Calculated properties

At the r2SCAN+rVV10 level, Y6IrAs2 [P-62m] shows a total spin magnetization with SOC of 3.66 μB per formula unit.
According to r²SCAN, Sr3BiO6 [P21/c, monoclinic] has a total spin magnetization with SOC of 1.00 μB per formula unit.
At the r²SCAN level, YbF2 [P42/mnm] shows a total spin magnetization with SOC of 0.06 μB per formula unit.
According to r²SCAN, ScHf2Si2 [P4/mbm, tetragonal] has a total spin magnetization with SOC of 0.44 μB per formula unit.
At the r²SCAN level, U3Co4Ge7 [I4/mmm, tetragonal] shows a total spin magnetization with SOC of 1.41 μB per formula unit.
According to r²SCAN, Y4MgPt [F-43m, cubic] has a total spin magnetization with SOC of 0.60 μB per formula unit.
According to r²SCAN, Li2AgNp3S8 [R3m, rhombohedral] has a total spin magnetization with SOC of 7.62 μB per formula unit.
According to r²SCAN, Ni3In2Te2 [R-3m, rhombohedral] has a total spin magnetization with SOC of 0.35 μB per formula unit.